cubic Fe1 La2 O6 Ti1 [No. 225] was studied in DFT-PBEsol, where its magnetic moment per atom equals 0.40 μB per atom.

Within DFT-PBE, orthorhombic Fe3 Ge2 Mo3 [No. 47] (under uniaxial strain of -4.5% in the [100] direction) is found to have a magnetic moment per atom of 0.69 μB per atom.